First-principles data

Within HISS+SOC, a two-dimensional structure of Sb2STe2 (remark: doubtful) is found to have an ionization energy of 5.95 eV. Within HSE, the (0 1 0) surface of LaCrS3 (space group Pnma) (5.7 Å slab) is found to have an ionization energy of 5.90 eV. Within r²SCAN, the (1 0 0) surface of Ag2B2SSe3 (space group C2) (13.5 Å slab) is found to have an ionization energy of 5.89 eV. Within r2SCAN+D4, the (1 0 0) surface of AgHg2BSe4 (space group I-4) (14.4 Å slab) is found to have an ionization energy of 5.66 eV. The (11-20) surface of Cs3Rb2CuSb2 (space group R-3m) (12.5 Å slab) was studied in LDA, where its ionization energy equals 2.42 eV. The (100) surface of Fr2TaOCl5 (space group I4mm) (7.1 Å film) was studied in r2SCAN+D3(BJ)-ATM, where its ionization energy equals 6.97 eV. The (101) surface of Cs2TeI4 (space group I4/mmm) (19.3 Å film) was studied in TASK, where its ionization energy equals 5.11 eV. Within GGA-PBEsol, the (1 0 0) surface of CsLiCdTe2 (space group I-4m2) (11.5 Å slab) is found to have an ionization energy of 4.41 eV. Within r2SCAN+D3(BJ)-ATM, the (1 1 0) surface of LaYSc2O6 (space group Pmn21) (9.3 Å slab) is found to have an ionization energy of 4.97 eV. Within rev-vdW-DF2, a two-dimensional structure of Nb2Sn3S6Se4 (space group Cm) (1 ML) is found to have an ionization energy of 5.70 eV. The (0 0 1) surface of Sc2MoO6 (space group P42/mnm) (9.3 Å slab) was studied in r2SCAN+D3(BJ)-ATM, where its ionization energy equals 4.84 eV. The (1 1 0) surface of Bi2Ti2O7 (space group C2/m) (5.6 Å slab) was studied in LDA, where its ionization energy equals 7.02 eV. A sheet of InSbSe3 (space group P3m1) (2 layers) was studied in rVV10 (remark: doubtful), where its ionization energy equals 5.24 eV. Within GGA-PBEsol, the (1 0 0) surface of PbFCl-type YSF (14.9 Å slab) is found to have an ionization energy of 5.54 eV. Within GGA-PBEsol, the (1 1 0) surface of ordered Rb0.8K0.2I (space group I4/mmm) (14.5 Å slab) is found to have an ionization energy of 5.64 eV. Within HISS, a two-dimensional structure of SnGeIn4Te8 (space group C2/m) (2-layer) (remark: doubtful: this k-mesh is coarse for a metal) is found to have an ionization energy of 5.43 eV. A (100) film of SrAl2Te4 (about 12 Å thick (on the ordered crystal's own axes), with S for the outermost Te) was studied in r²SCAN, where its ionization energy equals 5.70 eV. Within HSE, a sheet of HfMo2O8 is found to have an ionization energy of 9.95 eV. The (1 0 0) surface of K2MnI5 (space group I4mm) (12.5 Å slab) was studied in GGA-PBEsol, where its ionization energy equals 5.62 eV. The (0 0 1) surface of ScWN3 (space group P21/m) (7.5 Å slab) was studied in MS2, where its ionization energy equals 5.43 eV. Within optB86b-vdW, a two-dimensional structure of YFBr2 (space group Immm) (4-layer) is found to have an ionization energy of 7.51 eV. The (11-20) surface of CaCuSb (space group P63/mmc) (8.8 Å film) was studied in GAM, where its ionization energy equals 3.94 eV. The (0 1 0) surface of Tl2Cu2HfS4 (space group C2/m) (7.4 Å slab) was studied in GGA-PBEsol, where its ionization energy equals 5.08 eV. The (100) surface of Na2CdGeO4 (space group I-4) (7.7 Å film) was studied in GGA-PBEsol, where its ionization energy equals 6.13 eV. A two-dimensional structure of ZrWMoS6 was studied in GGA-PBEsol, where its ionization energy equals 6.14 eV. The (11-20) surface of ordered Cs0.25Rb0.75Au (space group R-3m) (11.5 Å slab) was studied in r²SCAN, where its ionization energy equals 3.48 eV. Within HSE, the (100) surface of BiF3 (space group Pnma) (13.0 Å film) is found to have an ionization energy of 8.34 eV. Within r²SCAN, the (010) surface of Ba2SbSnP (space group P21/m) (4.6 Å film) is found to have an ionization energy of 3.72 eV. Within r²SCAN, the (1 1 0) surface of KTlCl2 (space group Fm-3m) (8.0 Å slab) is found to have an ionization energy of 5.90 eV. The (11-20) surface of YScAu2Ge2 (space group P3m1) (8.7 Å slab) was studied in r2SCAN+D3(BJ)+SOC, where its ionization energy equals 4.01 eV. Within GGA-PBEsol, the (1 0 0) surface of beta-TaNO (4.9 Å slab) is found to have an ionization energy of 6.64 eV. The (11-20) surface of CsTlO2 (space group R-3m) (5.3 Å film) was studied in HSE, where its ionization energy equals 4.89 eV.